DFT results

Within r2SCAN, a Ga-for-Hg substitution (Ga(Hg)) in Hg2As3Br in C2/c, No. 15 (1 out of 12) is found to have a ΔE_sub of 0.21 eV.
Within HSE06, a Ru-for-Rh substitution (Ru(Rh)) in Hf3RhCu2Al3 in P31m, No. 157 (1 out of 6) is found to have a ΔE_sub of 1.07 eV.